formula & system & method & remark & E$_b$ (>0 bound) vs. interstitial H at 4.2 Å in a-Al$_2$O$_3$, E$_F$ = E$_{VBM}$(ZnO) [eV] & H binding energy (positive if bound) relative to interstitial H 4.2 Å into amorphous Al$_2$O$_3$, Fermi level at mid-gap of ZnO [eV] & H binding energy (positive if bound) relative to interstitial H 4.2 Å into amorphous Al$_2$O$_3$, Fermi level at the CBM of ZnO [eV] \\
\hline
V_O+H near the a-Al$_2$O$_3$/ZnO(11$\bar{2}$0) interface & 0.5 Å into the amorphous Al2O3 from interface 1 & r2SCAN & one site in one model; a lower structure may be missing; the passivant doesn't stay bonded at the defect; its depth differs with its charge; includes a wider rearrangement of the stack; not checked against measurements & -1.25 & -1.25 & -1.25 \\